Calculated properties

TaHfSe (space group P4/nmm, tetragonal) | HSE06+D3(BJ) | average volume per atom 18 Å^3/atom
TaNb2Co9 (space group R-3m) | MACE-MPA-0 (machine-learned potential) | average volume per atom 12 Å^3/atom